crystal, system, method, remark, result
Te(tBu)2 adsorbed on α-cristobalite SiO2(101) with 4.9 single silanols per nm², "molecular adsorbate, areal density 0.61 nm⁻²", r²SCAN+rVV10, -, "energy cost of deforming the surface to its adsorbed geometry 0.17 eV; molecular deformation energy on adsorption 0.01 eV; adsorbate-surface interaction energy E_int at the adsorbed geometry -1.01 eV; E_ads,nl (nonlocal dispersion part of the adsorption energy) -0.42 eV"
"MoO2Cl2 adsorbed on hydroxylated monoclinic HfO2(-111), with 2.3 terminal OH, 2.3 bridging OH and 2.3 H2O per nm²", "molecular adsorbate, areal density 0.76 nm⁻²", r²SCAN+rVV10, a bond of the surface opens, "energy cost of deforming the surface to its adsorbed geometry 1.74 eV; molecular deformation energy on adsorption 2.23 eV; adsorbate-surface interaction energy E_int at the adsorbed geometry -6.28 eV; E_ads,nl (nonlocal dispersion part of the adsorption energy) -0.57 eV; ΔZPE of adsorption 0.03 eV; top harmonic vibrational wavenumber of the adsorbate 996 1/cm"
atomic O adsorbed on β-Si3N4(0001) with 6.0 Si-H and 6.0 NH per nm², 0.67 adsorbates per nm², r²SCAN+rVV10, "at best metastable, as a reacted form is lower in r2SCAN+rVV10; a bond of the surface opens", "energy cost of deforming the surface to its adsorbed geometry 3.67 eV; adsorbate-surface interaction energy E_int at the adsorbed geometry -6.28 eV; E_ads,nl (nonlocal dispersion part of the adsorption energy) -0.10 eV; ΔZPE of adsorption 0.10 eV; top harmonic vibrational wavenumber of the adsorbate 1096 1/cm"
SiH2(NEt2)2 adsorbed on bare Ru(0001), "molecular adsorbate, areal density 0.63 nm⁻²", r²SCAN+rVV10, "at best metastable, as a reacted form is lower in r2SCAN+rVV10", "energy cost of deforming the surface to its adsorbed geometry 0.03 eV; molecular deformation energy on adsorption 0.28 eV; adsorbate-surface interaction energy E_int at the adsorbed geometry -1.88 eV; E_ads,nl (nonlocal dispersion part of the adsorption energy) -0.98 eV"
"Hf(NEtMe)4 adsorbed on Si(110), with one H on each top Si atom", "coverage 0.60 per nm², intact", r²SCAN+rVV10, -, "energy cost of deforming the surface to its adsorbed geometry 0.01 eV; molecular deformation energy on adsorption 0.06 eV; adsorbate-surface interaction energy E_int at the adsorbed geometry -0.73 eV; E_ads,nl (nonlocal dispersion part of the adsorption energy) -0.55 eV"